Computed values

amorphous Si3N4 with 4.3 F and 4.3 NH per nm², reaction aniline → NHPh* + H* (by N-H scission, opening one of the surface's Si-N bonds), 1.16 nm² cell by r2SCAN+rVV10 (remark: this method missed its lab check on barriers; its edge-sharing tetrahedra may be unusually reactive; one patch of a glass that a learned potential made; the slab has a lower form) -> activation barrier (from the adsorbed state) 1.13 eV, transition-state energy (relative to the separated reactants) 0.21 eV
α-cristobalite SiO$_2$(101) with 4.9 Q3 silanols (single Si-OH) per nm², reaction O-SiMe2(NMe2)* + H → O-SiMe(NMe2)* + CH4 (ligand's removal by a hydrogen atom; following O-H* + SiMe2(NMe2)2 → O-SiMe2(NMe2)* + HNMe2; the grafted Si is bonded to one O of the surface), cell cross-section 1.63 nm² parallel to the surface by rev-vdW-DF2//r2SCAN+rVV10 (remark: not checked against measurements) -> activation barrier (from the adsorbed state) 0.96 eV, transition-state energy (relative to the separated reactants) 0.91 eV, reverse barrier (from the adsorbed products) 1.85 eV, overall barrier (largest rise from any state to a later one, desorption included) 0.96 eV
otherwise H-terminated Si(001)-(2×1), reaction Cl* + H* → HCl(g) (recombinative desorption; both atoms leave one Si atom) with both atoms from the first of two neighbouring top atoms that aren't dimerised (SiH-Cl and GeH-H), cell cross-section 2.36 nm² parallel to the surface by ωB97M-V//r2SCAN+rVV10 (remark: r2SCAN+rVV10 missed its lab check on barriers) -> activation barrier 2.96 eV, reverse barrier (from the adsorbed products) 0.64 eV
Si(001)-(2×1) with spectator H adatoms and a single Ge atom buried directly below the reaction site, reaction Si2H6(g) → SiH3* + SiH3* (dissociative adsorption) at the two atoms of one dimer (bare Si and bare Si), cell cross-section 2.36 nm² parallel to the surface by HSE06-D3(BJ)//r2SCAN+rVV10 (remark: r2SCAN+rVV10 missed its lab check on barriers) -> activation barrier (from the adsorbed state) 0.39 eV, transition-state energy (relative to the separated reactants) -0.25 eV, reverse barrier 2.61 eV, overall barrier (largest rise from any state to a later one) 0.39 eV
otherwise H-terminated Ge(001)-(2×1), reaction PH2C(CH3)3(g) → PHC(CH3)3* + H* (dissociative adsorption) at the two atoms of one dimer (bare Ge and bare Ge), cell cross-section 2.56 nm² parallel to the surface by HSE06-D3(BJ)//r2SCAN+rVV10 (remark: r2SCAN+rVV10 missed its lab check on barriers) -> activation barrier (from the adsorbed state) 0.91 eV, transition-state energy (relative to the separated reactants) -0.75 eV, reverse barrier 1.28 eV
bare a-HfO$_2$, etch step (*F)3(*O)2(*OH)HfF → the surface without it + HfF4(g) (HfF4 leaving; once the site has reacted with 4 HF), simulation cell with a 1.19 nm² cross-section parallel to the surface by r2SCAN+rVV10 (remark: not checked against measurements; one patch of a glass that a learned potential made; the products lie above the transition state; the saddle covers only part of the step) -> activation barrier 2.00 eV, overall barrier (largest rise from any state to a later one, desorption included) 4.04 eV
H-precovered 4H-SiC(000$\bar{1}$) surface with bilayer steps, bare only where the reaction needs open sites, reaction SiCl3CH3(g) → SiCl2CH3* + Cl* (dissociative adsorption) at two neighbouring atoms of a step's edge (bare Si and bare Si), cell cross-section 2.62 nm² parallel to the surface by rev-vdW-DF2//r2SCAN+rVV10 (remark: r2SCAN+rVV10 missed its lab check on barriers; a barrierless path may exist; a higher saddle may lie on the way; a spin crossing wasn't calculated; a structure isn't fully relaxed; its electronic state is in doubt) -> activation barrier (from the adsorbed state) 0.21 eV, transition-state energy (relative to the separated reactants) -0.22 eV, overall barrier (largest rise from any state to a later one) 0.21 eV
clean TiN(100) surface, reaction C4H9S* → C4H9* + S* at a full inhibitor layer of butanethiol (bound by BuSH → C4H9S* + ½ H2; 5.6 per nm²), cell footprint 1.78 nm² by r2SCAN+rVV10 (remark: this method missed its lab check on layers' densities and losses) -> activation barrier 2.39 eV